Q: What does GGA-PBEsol give for Ga substituting for Pt (next to 6 Te) in Pt2Te3 (space group R-3m) (6.25% Ga)?
A: The DOS near EF (about ±0.4 eV) is 0.337 states/eV per atom.

Task: estimate the PET-OMat-S (machine-learned potential) result for ZrNbNiSi2 (space group C2/m).
Answer: E_form -0.80 eV per atom

Task: estimate the HSEsol result for an isolated sheet of Zr2TiS3Se3 (space group Cm) (1 layer thick).
Answer: calculated E_gap 0.91 eV

Task: estimate the GGA-PBEsol result for Sr at the La position (SrLa) in LaNbSi3 (space group P63/mmc) (1/6 substitution).
Answer: DOS near EF (about ±0.4 eV) 0.414 states/eV per atom

Task: estimate the HSE result for SrFeO6I (space group P312) (remark: not the ground state; doubtful: two programs disagree under PBEsol).
Answer: cell parameter a 5.192 angstrom and lattice parameter c 5.361 angstrom

Q: What does r²SCAN give for Fe2Cu4AlIn7 (space group C2)?
A: The mass per unit volume is 7.937 g/cm³, the mean nearest-neighbor separation is 2.641 angstrom, the cell parameter a is 6.301 angstrom, the unit-cell parameter b is 12.60 angstrom, the lattice parameter c is 6.304 angstrom and the β (conventional cell) is 90.80 °.

Q: What does r²SCAN give for an isolated sheet of HfSe3 (hafnium triselenide)?
A: The cell parameter a is 3.743 angstrom, the unit-cell parameter b is 5.456 angstrom and the thickness between the outermost atoms is 6.166 angstrom.

Task: estimate the GGA-PBEsol result for the (101) surface of Ag4Cu3 (space group I4/mmm) (8.4 Å film).
Answer: DOS near EF (about ±0.2 eV) 0.313 states/eV per atom

Q: What does HSE give for a (010) surface slab of Sc2NiAs (film thickness ~9 Å, plane indexed on the ordered lattice, Pd replacing the outermost Ni atoms)?
A: The DOS near EF (about ±0.2 eV) is 0.352 states/eV per atom, the spin polarisation in the vicinity of the Fermi level is -7.24 % and the largest atomic spin magnetic moment is 0.245 μB.

Task: estimate the HSE result for MnPdPt4 (space group C2/m) (remark: not the ground state).
Answer: magnetic moment per atom 1.03 Bohr magnetons per atom

Q: What does MACE-MPA-0 (machine-learned potential) give for ordered Cd0.5Zn0.5Te (space group P3m1)?
A: The VRH shear modulus G is 15.19 GPa, the Young's modulus (Voigt–Reuss–Hill average) is 40.34 GPa, the elastic constant C11 is 60.53 GPa, the elastic constant C12 is 32.23 GPa, the elastic constant C13 is 22.88 GPa and the elastic constant C33 is 74.81 GPa.

Task: estimate the r²SCAN result for Hf6Ta4Ga5Ge (space group C2/m) (two dopants in close proximity).
Answer: minimum Ge–Ge separation 3.235 angstrom

Task: estimate the r²SCAN result for Cr12Sn3Si (space group Fm-3).
Answer: calculated E_gap 0.00 eV

Task: estimate the r2SCAN+rVV10 result for Al at the Ge position (AlGe) (3-fold site) in Ge2SbSe3 (space group P-1) (1/12 substitution).
Answer: DOS near EF (about ±0.4 eV) 0.214 states/eV per atom

Task: estimate the MACE-MPA-0 (machine-learned potential) result for Nb2CN (space group Imm2).
Answer: E_form -0.59 eV per atom

Q: What does GGA-PBEsol give for La2Cu2Ga (space group Immm)?
A: The bulk elastic modulus is 70 GPa.

Task: estimate the r²SCAN result for the (11-20) surface of MgHg3SeTe3 (space group R3m) (11.3 Å film).
Answer: E_vac − E_CBM 4.45 eV

Q: What does r²SCAN give for a PtPdSi2(010) slab (space group Pmc21) (12.0-Å-thick slab)?
A: The mean nearest-neighbor separation is 2.399 angstrom, the separation of the film's two opposite outermost atomic planes is 10.83 angstrom and the shortest interatomic distance is 2.368 angstrom.

Task: estimate the DFT-LDA result for In3Al6BC2 (space group C2/m) (remark: doubtful: it includes the strain energy of another functional's geometry).
Answer: energy relative to the composition-weighted average of InAl2C and InAl2B in their R-3m forms 1.477 meV per atom

Q: What does HSE give for a BaMg2S3(010) slab (space group Immm) (5.2-Å-thick slab)?
A: The calculated E_gap is 3.91 eV.

Q: What does PET-MAD-S 1.6 (machine-learned potential) give for SrZn2AlSi (space group I4mm) (remark: without LO-TO splitting)?
A: The highest phonon wavenumber at q = 0 (without LO–TO splitting) is 370 cm-1.

Q: What does DFT-LDA give for a sheet of TaW2SnS8 (space group Cm) (1 layer) (remark: doubtful: it includes the strain energy of another functional's geometry)?
A: The E_form is -0.78 eV per atom.

Task: estimate the HSE result for MgHf4In5 (space group P4/mmm) (remark: doubtful: it includes the strain energy of another functional's geometry).
Answer: E_form -0.20 eV per atom

Q: What does GGA-PBEsol give for a substitutional Pb impurity (PbAl) in Al (aluminium) (space group I4/mmm) (1/36 substitution)?
A: The DOS near EF (about ±0.4 eV) is 0.427 states/eV per atom.

Task: estimate the GGA-PBEsol result for P at the Ni position (PNi) in wolframite-type nickel(II) molybdate (1/4 substitution) (remark: not the ground state).
Answer: net magnetic moment of the simulation cell (spin only) 5 μB and largest atomic spin magnetic moment 1.263 μB

Task: estimate the SevenNet-0 (machine-learned potential) result for Mg6Zn2SeS5Te2 (space group Fmm2).
Answer: VRH shear modulus G 16.55 GPa, Young's modulus (Voigt–Reuss–Hill average) 44.35 GPa, highest zone-center phonon frequency of the computed cell 331.3 cm-1, energy relative to the composition-weighted average of Mg3ZnSe3Te and Mg3ZnS3Te in their Pmm2 forms 4.463 meV per atom, isotropic Poisson ratio (VRH) 0.340 and polycrystalline longitudinal sound velocity 4.635 km s⁻¹

Task: estimate the r²SCAN result for Rb2CaZn2S4 (space group C2/m).
Answer: average volume per atom 25.1 Å³/atom

Task: estimate the GGA-PBEsol result for a (100) slab of PtB (platinum monoboride) (space group I4/mmm) (7.6-Å-thick slab).
Answer: specific surface energy 2.25 J m⁻²

Q: What does r²SCAN give for a La2Fe3(10-10) slab (space group P-3m1) (3.5-Å-thick slab)?
A: The work function is 3.31 eV.

Q: What does r²SCAN give for Zr4NbC4 (space group I4/m)?
A: The cell parameter a is 7.329 angstrom, the lattice parameter c is 4.726 angstrom, the mass per unit volume is 6.618 g/cm³, the mean nearest-neighbor separation is 2.218 angstrom and the shortest interatomic distance is 2.214 angstrom.

Task: estimate the HSE result for a neutral Sb-on-Sc antisite defect (SbSc) (13-fold site) in Sc4CoSb (space group C2/c) (24-atom simulation cell).
Answer: calculated energy gap between occupied and unoccupied states 0.042 eV

Q: What does r²SCAN give for a neutral Hf vacancy (4-fold site) in Hf3ZrMn2 (space group P4/mmm) (24-atom cell, from the pure elements) (remark: doubtful)?
A: The formation energy is 1.34 eV.